Cu10Zn4FeGe5S20 (space group C2); r2SCAN meta-GGA; net magnetic moment μ 0.0 μ_B/atom